Calculated properties

| Crystal | Space group | Theory | Remark | Enthalpy of mixing ΔH_mix from the I4/mmm end members GeTe and SnTe [meV/atom] |
|---|---|---|---|---|
| Ge1 Sn3 Te4 | Amm2, no. 38 | mBEEF | doubtful: it includes the strain energy of another functional's geometry | 13.91 |